Computed values

free-standing (111) slab of polar orthorhombic (Pca21) ZrO2 with 2 cation layers, polar axis c, in-plane lattice relaxed, with areas as cut, bare, faces named by its polarization as cut by one-shot HSE06 on r²SCAN+rVV10 orbitals and geometries (remark: not checked against measurements) → parent bulk phase energy with the monoclinic (P21/c) bulk set to zero 62.4 meV per cation